{"formula": "bare TiN(100) versus amorphous Si3N4 with 4.3 NH2 and 4.3 NH per nm²", "case": "initial uptake of bis(ethylcyclopentadienyl)ruthenium after the inhibitor isopropanol (100 Pa; a layer with a one-molecule gap in each cell wherever it stays), precursor at 10 Pa", "xc": "transition-state theory on optB88-vdW//r2SCAN+rVV10 (no better than guessing on published processes)", "remark": "r2SCAN+rVV10 missed its lab check on sticking probabilities; first steps on ideal surfaces, not a film's selectivity; one patch of a glass that a learned potential made; the slab has a lower form; this approach missed its lab check on selectivity; uptake on Si3N4 is rough; uptake on TiN(100) is rough", "log₁₀ of the uptake-rate ratio of TiN(100) to Si3N4 at 150 °C": 1.3, "log₁₀ of the uptake-rate ratio of TiN(100) to Si3N4 at 250 °C": 1.2, "log₁₀ of the uptake-rate ratio of TiN(100) to Si3N4 at 350 °C": 1.1}